Computed values

At the r2SCAN on r2SCAN+rVV10 geometries level, the reaction Si-Si + HF → Si-F + H-Si of one molecule with one Si-Si bond in hydrogenated amorphous silicon-carbon alloy (a-SiC:H) with 42 at.% H (model composition Si$_{40}$C$_{44}$H$_{60}$) (at one 2.21 Å bond picked as typical, with the attacked Si bonded to 1 H, 2 C and 1 Si, and the leaving Si to 3 C and 1 Si at angles of 88°, 100° and 115° to the bond) (remark: the same calculation in r2SCAN+rVV10 missed its lab check on reaction energies; the glass is a bond-switching model; other bonds change too; the attacked bond doesn't fully break) shows a ΔE$_{rxn}$ (vs. free molecule + empty glass, negative = favourable) of 0.00 eV.
At the r2SCAN+rVV10//rev-vdW-DF2 level, the elementary step CHCHC(ad) → CHC(ad) + CH(ad) on TiSi(210) terminated by Si atoms (axis order b < c < a) (remark: not checked against measurements) shows a reaction energy with each species adsorbed separately of 0.58 eV.